{"compound": "organosilicate glass (SiCOH) with one methyl group to each Si (modelled as Si22C22O33H66)", "system": "reaction Si-O + H2O → Si-OH + H-O of one molecule with one Si-O bond, at one 1.63 Å bond picked as typical, with the attacked Si bonded to 3 O and 1 C, and the leaving O to 2 Si at an angle of 130° to the bond", "method": "transition-state theory on r²SCAN+rVV10", "remark": "not checked against measurements; the glass is a bond-switching model; no tunnelling or back reaction", "log10 of the prefactor in s⁻¹ (including the zero-point term, 25 °C)": 13.0, "log10 of the rate constant in s⁻¹ (once the molecule is beside the bond, 400 °C)": -0.3, "log10 of the rate per bond in s⁻¹ (in equilibrium with the gas at 1 bar, 400 °C)": -4.0, "log10 of the prefactor in s⁻¹ (including the zero-point term, 400 °C)": 12.0, "log10 of the rate constant in s⁻¹ (once the molecule is beside the bond, 900 °C)": 4.6, "log10 of the rate per bond in s⁻¹ (in equilibrium with the gas at 1 bar, 900 °C)": -0.1}
{"compound": "porous OSG (SiCOH) with CH3/Si = 2/3 (Si₂₇C₁₈O₄₅H₅₄ cell)", "system": "reaction Si-CH3 + H2 → Si-H + CH4 of one molecule with one Si-CH3 bond, one site picked for a low-lying TS, d(Si–C) = 1.84 Å, attacked Si bound to 3 O + 1 C, leaving C to 3 H + 1 Si, ∠Si–C–X = 110°, 111°, 111°", "method": "transition-state theory on r²SCAN+rVV10", "remark": "not checked against measurements; the glass is a bond-switching model; other bonds change too; no tunnelling or back reaction", "log10 of the prefactor in s⁻¹ (including the zero-point term, 25 °C)": 8.3, "log10 of the rate constant in s⁻¹ (once the molecule is beside the bond, 400 °C)": -13.8, "log10 of the rate per bond in s⁻¹ (in equilibrium with the gas at 1 bar, 400 °C)": -15.6, "log10 of the prefactor in s⁻¹ (including the zero-point term, 400 °C)": 8.3, "log10 of the rate constant in s⁻¹ (once the molecule is beside the bond, 900 °C)": -4.5, "log10 of the rate per bond in s⁻¹ (in equilibrium with the gas at 1 bar, 900 °C)": -6.1}
{"compound": "amorphous-phase Si₃N₄", "system": "reaction Si-N + HF → Si-F + H-N of one molecule with one Si-N bond, one bond chosen for a low-lying TS, d(Si–N) = 1.66 Å, ∠Si–N–Si = 113° and 121° from this bond, 4 N on the attacked Si, 3 Si on the leaving N", "method": "transition-state theory on r²SCAN+rVV10", "remark": "not checked against measurements; a learned potential made the glass; the attacked bond doesn't fully break; no tunnelling or back reaction", "log10 of the prefactor in s⁻¹ (including the zero-point term, 900 °C)": 12.7}
{"compound": "P-doped silica glass (PSG, atomic P/Si = 1/8, Si₃₂P₄O₇₄ supercell)", "system": "reaction Si-O + H2 → Si-H + H-O of one molecule with one Si-O bond, scissile bond of 1.63 Å chosen to give a low-energy product, attacked Si center 4-fold coordinated by O, departing O 2-fold by Si with a bond angle of 156°", "method": "transition-state theory on r²SCAN+rVV10", "remark": "not checked against measurements; the glass is a bond-switching model; no tunnelling or back reaction", "log10 of the prefactor in s⁻¹ (including the zero-point term, 25 °C)": 12.9, "log10 of the rate constant in s⁻¹ (once the molecule is beside the bond, 400 °C)": -4.5, "log10 of the rate per bond in s⁻¹ (in equilibrium with the gas at 1 bar, 400 °C)": -12.9, "log10 of the prefactor in s⁻¹ (including the zero-point term, 400 °C)": 12.6, "log10 of the rate constant in s⁻¹ (once the molecule is beside the bond, 900 °C)": 2.6, "log10 of the rate per bond in s⁻¹ (in equilibrium with the gas at 1 bar, 900 °C)": -4.6}